{"formula": "GaN(0001) with 0.75 ML F (relative to top-layer Ga) and 7.6 HF nm⁻² adsorbed", "case": "1.05 nm² cell", "xc": "r²SCAN+rVV10", "remark": "a rebuilt layer, which a real surface needn't reach; from a provisional projection; the polar slab has an unscreened field", "mean H-N ICOHP (added H bonded to 1 N) [eV]": -9.12, "mean H-N bond order ICOBI (added H bonded to 1 N)": 0.83}